Calculated properties

HfZrO4 [Pc], Cu on Hf's site, polar orthorhombic phase, Hf and Zr in alternate (001) planes, charge -1, spin 1, about C1 symmetry, nucleus: Hf with 7 O at 2.03 to 2.32 Å, 3.71 Å from the atom with the most spin / r²SCAN on HSE06 geometries (remark: hardly checked against measurements for such a metal; the isotropic part lacks core polarization) / isotropic hyperfine coupling constant of ¹⁷⁷Hf 1.99 MHz / ¹⁷⁷Hf anisotropic hyperfine parameter b (A∥ = a + 2b) 0.64 MHz
baddeleyite-type HfO2, C dopant on an O site paired with an O-site vacancy, charge -1, spin 1/2, on the O site with 4 Hf at a mean 2.20 Å and the O site with 3 Hf at a mean 2.08 Å, about C1 symmetry, nucleus: Hf with 5 O at 2.06 to 2.30 Å and 1 C at 2.09 Å, 3.43 Å from the atom with the most spin / HSE06 (remark: hardly checked against measurements for such a metal; the orbital term is left out, and may be large; the isotropic part lacks core polarization) / isotropic hyperfine coupling constant of ¹⁷⁷Hf 15.7 MHz / ¹⁷⁷Hf anisotropic hyperfine parameter b (A∥ = a + 2b) 5.64 MHz
hafnon (HfSiO4), Hf-site vacancy, charge -3, spin 1/2, about Cs symmetry, nucleus: Hf with 8 O at 2.08 to 2.30 Å, 4.23 Å from the atom with the most spin / HSE06 (remark: this charge is never the stable one; the isotropic part lacks core polarization) / isotropic hyperfine coupling constant of ¹⁷⁷Hf -1.36 MHz / ¹⁷⁷Hf anisotropic hyperfine parameter b (A∥ = a + 2b) 0.14 MHz